Crystal & Symmetry & Theory & Remark & ΔHf [eV/atom] \\
\hline
Sr2GeAsSb & No. 2 & r2SCAN+D3(BJ)-ATM & - & -0.91 \\
TlCaTeI & No. 160 & rVV10 & - & -1.26 \\
Nb2W2S7Te & P3m1 & HSE06+D3(BJ) & - & -1.00 \\
GaAlIn3PAs4 & No. 5 & MACE-MPA-0 (machine-learned potential) & - & -0.30 \\
Ag2SiTe3 & No. 44 & PBEsol+D3(BJ) & doubtful: it includes the strain energy of another functional's geometry & 0.10 \\
SnHfLi4Na4O8 & No. 2 & AM05 & doubtful: it includes the strain energy of another functional's geometry & -1.99 \\
Al8RuCo3Ta2Ti2 & No. 42 & r²SCAN & - & -0.32 \\
AlZn3Sc4 & No. 166 & PET-OMAD-S (machine-learned potential) & - & -0.42 \\
GaCu2AgSc4 & No. 166 & r2SCAN+D3(BJ) & - & -0.39 \\
AlIn4As3Sb2 & No. 160 & optPBE-vdW & doubtful: it includes the strain energy of another functional's geometry & -0.16 \\
Ni4CaGe6 & No. 121 & PBEsol & - & -0.35 \\
Ga6Ca2SiGe & No. 38 & r²SCAN & - & -0.32 \\
GaAl3As2Sb2 & Cm & r²SCAN & - & -0.39 \\
InCaGe & No. 194 & HSE06 & - & -0.44 \\
Hf5Se8 & No. 12 & PBEsol & - & -1.31 \\
ZnRh2B & No. 63 & optPBE-vdW & doubtful: it includes the strain energy of another functional's geometry & -0.39 \\